Simulation summary

crystal  space group  case  theory  remark  result
RhFeCr2N  P4/mmm  -  BEEF-vdW  -  density of states within about 0.4 eV of the Fermi level 1.336 states/eV per atom; largest spin moment on one atom 0.001 μB
Zr2AgSe4  I41/amd  Au substituting for Ag, 1 in 4  GFN1-xTB (tight binding)  -  density of states within about 0.4 eV of the Fermi level 1.938 states/eV per atom
Ni4MnSc  F-43m  Li substitutional on Ni, 1 in 16  r²SCAN  -  density of states within about 0.4 eV of the Fermi level 0.713 states/eV per atom; spin polarisation near the Fermi level -47.49 %; net spin moment of the cell 21.38 μB; largest spin moment on one atom 4.112 μB
W3TaS2Se6  Pmm2  Te substitutional on Se (site 1 of 3), 1 in 12  OFR2  -  density of states within about 0.4 eV of the Fermi level 0.343 states/eV per atom
InCuCoSc  F-43m  neutral Cu-on-Sc antisite, 32-atom cell  r²SCAN  -  density of states within about 0.4 eV of the Fermi level 0.392 states/eV per atom; spin polarisation near the Fermi level -1.74 %; net spin moment of the cell 13.35 μB; largest spin moment on one atom 1.794 μB
Pt3Hf2Mg2  R-3m  Zr substitutional on Hf, 1 in 8  MS-B86bl  -  density of states within about 0.4 eV of the Fermi level 0.452 states/eV per atom
Al8Cr4Yb  I4/mmm  Co substitutional on Cr, 25% Co  HSE06  -  density of states within about 0.4 eV of the Fermi level 0.315 states/eV per atom; spin polarisation near the Fermi level -8.76 %; net spin moment of the cell 7.456 μB; largest spin moment on one atom 3.030 μB
Al3RhRu2  P-3m1  neutral vacancy on the Rh sublattice, 36-atom cell  r²SCAN  -  density of states within about 0.4 eV of the Fermi level 0.469 states/eV per atom
Rh2NiS4  I41/amd  As substitutional on S, 1 in 16  r2SCAN+rVV10  -  density of states within about 0.4 eV of the Fermi level 0.552 states/eV per atom
Pt12FeHf3  P4/mmm  neutral Pt-on-Hf antisite (site 1 of 2), 32-atom cell  PBEsol  -  density of states within about 0.4 eV of the Fermi level 0.737 states/eV per atom; spin polarisation near the Fermi level -16.35 %; largest spin moment on one atom 3.456 μB
Cr23C6  Fm-3m  -  rMGGAC  -  density of states within about 0.4 eV of the Fermi level 0.792 states/eV per atom
W2Ta5Ti5  C2/m  neutral Ta-on-Ti antisite (next to 6 Ta, 4 Ti and 4 W), 36-atom cell  r2SCAN+SOC  -  density of states within about 0.4 eV of the Fermi level 1.260 states/eV per atom
Ru3Nb5  P4/mmm  neutral Nb-on-Ru antisite (site 1 of 2), 32-atom cell  PBEsol  -  density of states within about 0.4 eV of the Fermi level 0.956 states/eV per atom
Ga2SbS4  I4/m  As substitutional on Sb, 1 in 4  mTASK  doubtful: the average over energy may be far from the value at the Fermi level itself, and can even change the other way  density of states within about 0.4 eV of the Fermi level 0.383 states/eV per atom
Ir2W3NbTa4  Amm2  -  HSE06  -  density of states within about 0.4 eV of the Fermi level 0.494 states/eV per atom
diamond-cubic Ge  -  -  PBEsol  -  density of states within about 0.4 eV of the Fermi level 0.037 states/eV per atom